Q: What does r²SCAN+rVV10 give for a rock-salt lanthanum phosphide(110) slab [Fm-3m] (terminated by LaP over LaP)?
A: The displacement of surface lanthanum atoms away from the middle of the slab is -0.14 angstrom and the displacement of surface phosphorus atoms away from the middle of the slab is -0.10 angstrom.

Task: estimate the r²SCAN+U result for a monoclinic magnesium vanadium oxide Mg2V3O8(100) slab [C2/m] (terminated by Mg over 2 O).
Answer: displacement of surface magnesium atoms away from the middle of the slab -0.69 angstrom